DFT results

Compound, Theory, net atomic charge of Zr in the first product by Hirshfeld partitioning [e], d(Ge–Cl) of the new bond in the second product [Å], BO_Mayer(Ge–Cl) of the new bond in product 2, Hirshfeld charge of the germanium atom in the second product [e]
the gas-phase abstraction ZrCl4 + GeH3 → ZrCl3 + GeH3Cl, ωB97X-D3(BJ), 0.58, 2.15, 1.01, 0.33